Simulation summary

* gas-phase ion-pair formation e⁻ + Hf(NH2)(NMe2)2 → Hf(NH2)(NMe2)⁺ + NMe2⁻ + e⁻: r2SCAN-D4//ωB97X-D3(BJ) (remark: not checked against measurements) thermochemical threshold energy at 0 K 9.29 eV
* the gas-phase dissociative ionization e⁻ + SiCl2Br → SiCl2 + Br⁺ + 2 e⁻: CCSD(T)//ωB97X-D3(BJ) (remark: not checked against measurements) thermochemical threshold energy at 0 K 13.74 eV
* polar dissociation of an isolated SnCl₂(NH₃) molecule to SnCl₂⁻ and NH₃⁺ by electron impact: r2SCAN-D4//ωB97X-D3(BJ) (remark: not checked against measurements) thermochemical threshold energy at 0 K 9.21 eV
* the gas-phase dissociative electron attachment e⁻ + AlCl2(OH2) → AlCl(OH2)⁻ (as loosely held pieces) + Cl: ωB97M-V//ωB97X-D3(BJ) (remark: not checked against measurements) thermochemical threshold energy at 0 K 3.26 eV
* the gas-phase dissociative electron attachment e⁻ + NCO → CN⁻ + O, parent molecule: the neutral radical of the isocyanato ligand: PBE0-D3(BJ)//ωB97X-D3(BJ) (remark: not checked against measurements) thermochemical threshold energy at 0 K 2.29 eV
* gas-phase negative ion formation via e⁻ + WF₃ → WF₂ + F⁻: r2SCAN-D4//ωB97X-D3(BJ) (remark: not checked against measurements; a ground state's spin is unsure) thermochemical threshold energy at 0 K 2.46 eV
* gas-phase dissociative electron attachment e⁻ + InEtCl → InEt + Cl⁻: r2SCAN-D4//ωB97X-D3(BJ) (remark: not checked against measurements) thermochemical threshold energy at 0 K -0.43 eV
* gas-phase ion-pair formation e⁻ + Ir(MeCp)(CO) → Ir(MeCp)⁻ + CO⁺ + e⁻: B2GP-PLYP-D3(BJ)//ωB97X-D3(BJ) (remark: not checked against measurements; a ground state's spin is unsure) thermochemical threshold energy at 0 K 16.07 eV
* gas-phase dissociative electron attachment e⁻ + CpH → Cp⁻ + H, parent molecule: cyclopentadiene: PBE0-D3(BJ)//ωB97X-D3(BJ) (remark: not checked against measurements) thermochemical threshold energy at 0 K 1.58 eV
* reaction AlCl(AsH₃)(g) + e⁻ → AlCl⁺(g) + AsH₃(g) + 2e⁻: ωB97M-V//ωB97X-D3(BJ) (remark: not checked against measurements) thermochemical threshold energy at 0 K 9.35 eV
* gas-phase dissociative ionization e⁻ + SiF4(NHMe2) → SiF3(NHMe2)⁺ + F + 2 e⁻: ωB97M-V//ωB97X-D3(BJ) (remark: not checked against measurements) thermochemical threshold energy at 0 K 11.81 eV
* gas-phase dissociative electron attachment e⁻ + GaMe2(OSiH3) → GaMe(OSiH3)⁻ + CH3: r2SCAN-D4//ωB97X-D3(BJ) (remark: not checked against measurements) thermochemical threshold energy at 0 K 1.30 eV